First-principles data

SrNiF6 [R-3m], (11-20) surface, 3.6 Å film
functional: PBEsol+U
surface energy γ: 0.30 J/m²

ordered PbS₀.₂₅Se₀.₅Te₀.₂₅ [C2/m], (001) face, 7.1 Å film
functional: r²SCAN
remark: doubtful: the cell's symmetry or starting geometry may have kept it from a lower structure
surface energy γ: 0.61 J/m²

intermetallic Ca₄Zn₃In [I4/mmm], (100) face, 7.8 Å film
functional: HSE
remark: doubtful: it includes the strain energy of another functional's geometry
surface energy γ: 0.72 J/m²

CuZn2P2O8 [P-1], (001) surface, 6.1 Å film
functional: BEEF-vdW
remark: doubtful: it includes the strain energy of another functional's geometry
surface energy γ: 0.30 J/m²

SC16 AsGa, (001) face, 6.9 Å film
functional: PET-OMat-S (machine-learned potential)
surface energy γ: 0.20 J/m²
measured: AsGa (zinc-blende, F-43m): surface energy = 0.86 J/m² ((110) face)

lithium tantalum oxide Li₃TaO₄ [C2/m], (010) face, 4.6 Å film
functional: HSE
surface energy γ: 1.89 J/m²

intermetallic Ag₂In [Pnma], (010) face, 8.4 Å film
functional: HSE
remark: doubtful: it includes the strain energy of another functional's geometry
surface energy γ: 0.76 J/m²

lanthanum aluminum germanide La₂Al₂Ge [Cmcm], (100) face, 8.2 Å film
functional: PET-OMat-S (machine-learned potential)
remark: doubtful: the cells may differ in a second way, such as a distortion that only some of them made, so their differences needn't come from the stated change
surface energy γ: 0.93 J/m²

L10 CoNi [P4/mmm], (110) surface, 8.6 Å film
functional: DFT-LDA
remark: doubtful: it includes the strain energy of another functional's geometry
surface energy γ: 3.05 J/m²

intermetallic Pd₃In [Pm-3m], (311) face, 7.2 Å film
functional: r2SCAN+SOC
remark: doubtful: it includes the strain energy of another functional's geometry
surface energy γ: 1.48 J/m²

intermetallic YScGa [P4/nmm], (100) face, 6.4 Å film
functional: DFT-LDA
remark: doubtful: it includes the strain energy of another functional's geometry
surface energy γ: 1.41 J/m²

tantalum rhodium phosphide TaRhP [Pnma], (010) face, 7.5 Å film
functional: r2SCAN+SOC
remark: doubtful: it includes the strain energy of another functional's geometry
surface energy γ: 2.22 J/m²